Simulation summary

* KO8PdS2 in C2/m, No. 12: r²SCAN calculated least direct gap 0.83 eV
* Ce2K3Se6Ti in C2/m, No. 12: HSE06 calculated least direct gap 2.25 eV